Computed values

With HSE06 on r2SCAN geometries, we obtain for an In atom (bonded to 5 O at 2.13 to 2.21 Å) in amorphous InGaZnO4 generated with a cooling rate of 270 K/ps (defect-free, quenched sample 8) (remark: such values missed their lab check, which had only other elements; a learned potential made the glass; the sign means little, as η is near 1) a ¹¹⁵In quadrupolar coupling constant C_Q of 251 MHz.